CCSD(T)//ωB97X-D3(BJ) gives dissociative electron capture by gaseous SiFClBrI to give SiFBrI⁻ and atomic chlorine (remark: not checked against measurements) a reaction threshold energy from thermochemistry at 0 K of 1.56 eV.